an isolated pair of neutral Ga and Sr atoms, lowest electronic state found, head-on collision, by centre-of-mass energy | scalar-relativistic ωB97M-V (remark: not checked against measurements) | distance of closest approach at 1 eV: 2.393 angstrom | distance of closest approach at 3 eV: 2.100 angstrom | distance of closest approach at 10 eV: 1.733 angstrom | distance of closest approach at 30 eV: 1.401 angstrom | distance of closest approach at 100 eV: 1.083 angstrom | distance of closest approach at 300 eV: 0.828 angstrom
isolated neutral Al–Ca diatomic system, lowest electronic state found, head-on collision, by centre-of-mass energy | scalar-relativistic CCSD(T) (remark: not checked against measurements) | distance of closest approach at 1000 eV: 0.4258 angstrom | distance of closest approach at 3000 eV: 0.2642 angstrom
isolated neutral Tc–Sn diatomic system, lowest electronic state found, head-on collision, by centre-of-mass energy | scalar-relativistic PBE0 (remark: not checked against measurements) | distance of closest approach at 1 eV: 1.976 angstrom | distance of closest approach at 3 eV: 1.893 angstrom | distance of closest approach at 10 eV: 1.722 angstrom | distance of closest approach at 30 eV: 1.498 angstrom | distance of closest approach at 100 eV: 1.208 angstrom | distance of closest approach at 300 eV: 0.947 angstrom
an isolated pair of neutral Al and Nb atoms, lowest electronic state found, head-on collision, by centre-of-mass energy | scalar-relativistic PBE0 (remark: not checked against measurements) | distance of closest approach at 1000 eV: 0.510 angstrom | distance of closest approach at 3000 eV: 0.3366 angstrom
isolated neutral C–Na diatomic system, lowest electronic state found, head-on collision, by centre-of-mass energy | scalar-relativistic MP2 (remark: not checked against measurements) | distance of closest approach at 1 eV: 1.580 angstrom | distance of closest approach at 3 eV: 1.464 angstrom | distance of closest approach at 10 eV: 1.186 angstrom | distance of closest approach at 30 eV: 0.878 angstrom | distance of closest approach at 100 eV: 0.620 angstrom | distance of closest approach at 300 eV: 0.4348 angstrom
isolated neutral Ne–Os diatomic system, lowest electronic state found, head-on collision, by centre-of-mass energy | scalar-relativistic PBE0 (remark: not checked against measurements; lacks spin-orbit coupling, which matters here) | distance of closest approach at 1 eV: 2.098 angstrom | distance of closest approach at 3 eV: 1.787 angstrom | distance of closest approach at 10 eV: 1.474 angstrom | distance of closest approach at 30 eV: 1.218 angstrom | distance of closest approach at 100 eV: 0.954 angstrom
isolated neutral As–Cs diatomic system, lowest electronic state found, head-on collision, by centre-of-mass energy | scalar-relativistic r2SCAN (remark: not checked against measurements) | distance of closest approach at 1 eV: 2.275 angstrom | distance of closest approach at 3 eV: 2.055 angstrom | distance of closest approach at 10 eV: 1.784 angstrom | distance of closest approach at 30 eV: 1.514 angstrom | distance of closest approach at 100 eV: 1.199 angstrom | distance of closest approach at 300 eV: 0.924 angstrom
isolated neutral P–Tl diatomic system, lowest electronic state found, head-on collision, by centre-of-mass energy | scalar-relativistic PBE0 (remark: not checked against measurements; lacks spin-orbit coupling, which matters here) | distance of closest approach at 1 eV: 1.931 angstrom | distance of closest approach at 3 eV: 1.800 angstrom | distance of closest approach at 10 eV: 1.590 angstrom | distance of closest approach at 30 eV: 1.352 angstrom | distance of closest approach at 100 eV: 1.074 angstrom